Formula & Symmetry & System & Functional & Ionisation energy [eV] \\
\hline
ScMoO$_4$F(110) & C2/c, #15 & - & r²SCAN & 9.04 \\
CaMnBeP$_2$(01$\bar{1}$2) & P$\bar{3}$m1, #164 & - & r²SCAN & 3.86 \\
CuNiO$_2$(201) & Cmme, #67 & - & r²SCAN+U & 4.78 \\
BaHg$_2$(AsO$_4$)$_2$(001) & P$\bar{1}$, #2 & - & r²SCAN & 7.10 \\
Tl$_6$Se$_2$S(0001) & R$\bar{3}$, #148 & - & r²SCAN+rVV10 & 4.20 \\
Mn$_2$PtO$_6$(110) & P4$_2$/mnm, #136 & - & r²SCAN & 7.03 \\
K$_2$Ba$_3$Nb$_2$Re$_2$O$_{13}$(010) & Cmcm, #63 & - & r²SCAN & 1.02 \\
potassium germyl (KGeH$_3$) & Pnma, #62 & (210) surface & r²SCAN & 4.72 \\
LiMgAs & F-43m & (110) surface & r²SCAN & 4.74 \\
GdCuZn$_2$Cr$_8$S$_{16}$(11$\bar{2}$0) & R3m, #160 & - & r²SCAN & 5.52 \\
aluminum orthophosphate (AlPO$_4$) & Imma, #74 & (101) surface & r²SCAN & 7.83 \\
Mo2B2O9 & P21/c & (10-2) surface & r²SCAN & 8.32 \\
BeBrF & Pbcm & (110) surface & r²SCAN+rVV10 & 7.43 \\
CsPN$_2$(010) & C2/c, #15 & - & r²SCAN & 3.05 \\
Sr$_3$As$_4$O$_{12}$Cl$_2$(0001) & P$\bar{3}$, #147 & - & r²SCAN+rVV10 & 7.89 \\
Cs2BaTiSe5 & P21 & (001) surface & r²SCAN+rVV10 & 3.08 \\
ordered K$_{0.75}$Li$_{0.25}$Ge(001) & Pnma, #62 & - & r²SCAN & 2.31 \\
LaBiOSeS & P4/nmm & (001) surface & r²SCAN+rVV10 & 5.23 \\
Sr$_2$Ag$_2$BiAs(111) & Pmmn, #59 & - & r²SCAN+rVV10 & 3.09 \\
ZrTaN3 & Pnma & (110) surface & r²SCAN & 6.01 \\
NiCrO$_3$(0001) & R$\bar{3}$, #148 & - & r²SCAN & 4.82 \\
LiCdBi(110) & F$\bar{4}$3m, #216 & - & r²SCAN+D4 & 4.39 \\
SrSeS2 & P-421m & (100) surface & r²SCAN+rVV10 & 5.72 \\
tetragonal Cs2HgSnTe4(110) surface & I-42m, No. 121 & - & r²SCAN+rVV10 & 3.23 \\
tetragonal Tl2HgSnTe4(100) surface & I-42m, No. 121 & - & r²SCAN+rVV10 & 5.37 \\
ZnMn$_2$S$_3$(110) & Cmc2$_1$, #36 & - & r²SCAN & 6.09 \\
dichromium trisulfide (Cr$_2$S$_3$) & R$\bar{3}$c, #167 & (0001) surface & r²SCAN & 6.64 \\
lanthanum(III) oxide (La$_2$O$_3$) & Pnma, #62 & (100) surface & r²SCAN & 5.36 \\
BaMgTe$_2$(103) & Pnma, #62 & - & r²SCAN+rVV10 & 4.81 \\
Ag$_2$BiIO$_6$(01$\bar{1}$2) & R$\bar{3}$, #148 & - & r²SCAN+rVV10 & 6.04 \\
Mg3(BO3)2 & Pnnm & (101) surface & r²SCAN & 6.63 \\
SrMg2Se4 & Immm & (010) surface & r²SCAN+rVV10 & 5.01 \\